* Sn2SiGeSe6 (space group P21): r2SCAN+rVV10 mh* (harmonic average over directions) 0.787 m_0, max. Γ phonon freq. (computed cell) 442.9 cm-1, alloy formation enthalpy from the P21/c parent compounds SnGeSe3 and SnSiSe3 0.582 meV atom⁻¹
* K3GaP2O8 (space group C2/m, no. 12): MACE-MPA-0 (machine-learned potential) G_VRH 35.82 GPa, Hill Young's modulus EH 90.99 GPa, νH 0.270, longitudinal sound velocity vl (polycrystalline) 5.913 km s⁻¹, isotropic aggregate VS 3.319 km s⁻¹, Debye temperature from elastic constants 459.0 K
* TiSi3C4 (space group P-4m2, no. 115): GFN1-xTB (tight binding) (remark: doubtful) conduction-band effective mass 4.82 m_0
* MgCu2GeSe3Te (space group Cm, no. 8): HSEsol+SOC theoretical band gap Eg 1.06 eV